NbRh (#51)
functional: r2SCAN
plasma frequency: 5.43 eV
rms Fermi velocity: 4.66 ×10⁵ m/s
resistivity times mean free path: 8.26 ×10⁻¹⁶ Ω m²
lowest plasma frequency: 4.32 eV
highest plasma frequency: 5.96 eV
resistivity times mean free path along best axis: 6.70 ×10⁻¹⁶ Ω m²